At the r2SCAN+rVV10 level, wurtzite AlN co-doped with In (16.7% of cation sites) and Gd (16.7% of cation sites) (0 GPa, Al$_{32}$In$_{8}$Gd$_{8}$N$_{48}$ quasirandom supercell, single configuration, one polar domain) shows a piezoelectric tensor component e33 at fixed internal coordinates of -0.60 C/m2, an internal-strain contribution to the piezoelectric constant e33 of 2.12 C/m2 and a clamped-ion elastic modulus C33 of 385 GPa.